r²SCAN+rVV10 predicts that Cl2Cs2F4Ti (C2/m) has an electron density of states mass of 29 m_e, an effective density of conduction states at 300 K of 4e+21 per cm³, a distance to the next conduction band of 0.00 eV, a hole mass of 6.1 m_e, a hole density of states mass of 7.2 m_e and an effective density of valence states at 300 K of 4.9e+20 per cm³. r2SCAN gives the Zr-Pt-Zn compound ZrPt2Zn2 (I4/mmm) a plasma frequency of 5.24 eV, a rms Fermi velocity of 6.55 ×10⁵ m/s, a resistivity times mean free path of 12.5 ×10⁻¹⁶ Ω m², a lowest plasma frequency of 3.89 eV, a highest plasma frequency of 5.80 eV and a resistivity times mean free path along best axis of 10.3 ×10⁻¹⁶ Ω m². r2SCAN gives the iron cobalt phosphide FeCoP4 (P2/m) an energy of formation of -0.46 eV per atom. r2SCAN predicts that the strontium zirconium titanium oxide Sr4ZrTi3O12 (P4/mmm) has an electron mass (in the ab plane) of 0.47 m_e. r2SCAN gives the hafnium aluminum carbide Hf3Al3C5 (P6_3/mmc) an absorption of a small sphere in water (400 to 700 nm) of 12 μm²/μm³ and an absorption of a small sphere in water (700 to 1350 nm) of 8.8 μm²/μm³. r²SCAN+U gives Sr6InCr(BO3)6 (R-3) a bulk over shear modulus of 1.88, a longitudinal sound speed of 6.05 km/s, a transverse sound speed of 3.38 km/s, a mean sound speed of 3.76 km/s, a Debye temperature of 489 K and a minimum lattice thermal conductivity of 1.4 W/(m K). r2SCAN gives Cd2Ge7O16 (P-4b2) an elastic constant (C11) of 170 GPa, an elastic constant (C12) of 124 GPa, an elastic constant (C13) of 89.8 GPa, an elastic constant (C33) of 238 GPa, an elastic constant (C44) of 43.1 GPa and an elastic constant (C66) of 43.9 GPa. r2SCAN gives the platinum germanide Pt2Ge (I4/mmm) a states at the Fermi level of 0.25 per eV per atom. r²SCAN shifted to the HSE06 gap gives the cesium sodium hafnium oxide CsNaHfO3 (Cmcm) a refractive index at 589 nm (along a) of 1.78, a refractive index at 589 nm (along b) of 1.86 and a refractive index at 589 nm (along c) of 1.83. r²SCAN+rVV10 gives C25H34O3 (P1) an energy of formation of -0.16 eV per atom. r2SCAN gives the Ca-Rh-Sn compound CaRh3Sn2 (P6mm) a bulk modulus of 118 GPa. r2SCAN predicts that the barium iridium germanide BaIr4Ge6 (Fmm2) has a mean Bader charge (Ba) of 1.24 e, a mean Bader charge (Ir) of -0.84 e and a mean Bader charge (Ge) of 0.36 e. r2SCAN predicts that La2Ir2Ge2C (C2/m) has a field gradient Vzz (La) of 6.88 ×10²¹ V/m², a field gradient's asymmetry (La) of 0.34, a quadrupole coupling size (La) of 34.3 MHz, a highest NQR line (La) of 7.25 MHz, a field gradient Vzz (Ge) of 9.93 ×10²¹ V/m² and a field gradient's asymmetry (Ge) of 0.58. r2SCAN predicts that the strontium iridium oxide Sr2IrO3 (Immm) has a theoretical band gap of 0.00 eV. r2SCAN gives Ba2PdTeO6 (C2/m) an elastic constant (C46) of -16.4 GPa. r²SCAN+rVV10 gives BK3S3 (P2_1/c) a mean Bader basin volume (K) of 21.4 Å³, a mean Bader basin volume (B) of 4.5 Å³ and a mean Bader basin volume (S) of 36.1 Å³. r²SCAN+U+rVV10 gives C4H20MnN4O18V6 (P-1) an electron mass within layers of 2.1 m_e, an electron density of states mass of 2.6 m_e, an effective density of conduction states at 300 K of 1e+20 per cm³, a distance to the next conduction band of its spin of 0.01 eV, a distance to the conduction bottom of the other spin of 0.06 eV and a hole mass of 15 m_e. r2SCAN predicts that As2HfO8Sr (P-3) has an energy above hull of 40 meV/atom, a cohesive energy of 5.41 eV/atom, a density of 5.01 g/cm³ and a formation energy with spin-orbit coupling of -2.359 eV/atom. r2SCAN predicts that the tantalum gallium antimonide Ta5Ga2Sb (Fmmm) has an absorption of a small sphere in water (400 to 700 nm) of 12 μm²/μm³ and an absorption of a small sphere in water (700 to 1350 nm) of 4.8 μm²/μm³. r2SCAN predicts that Ta6Mo5Pt (Immm) has a mean Bader basin volume (Ta) of 15.0 Å³, a mean Bader basin volume (Mo) of 17.5 Å³ and a mean Bader basin volume (Pt) of 21.8 Å³. r2SCAN gives Sr4AuGa3 (Pmm2) a states at the Fermi level of 0.79 per eV per atom. r²SCAN+U gives V(PO4)(OH) (C2/c) an energy above hull of 0.0 meV/atom and a density of 3.30 g/cm³. r²SCAN+rVV10 predicts that AuSb (Cmcm) has an absorption of a small sphere in water (400 to 700 nm) of 12 μm²/μm³ and an absorption of a small sphere in water (700 to 1350 nm) of 3.9 μm²/μm³. r2SCAN predicts that As2Ni8Sb (C2/m) has an energy of formation of -0.16 eV per atom.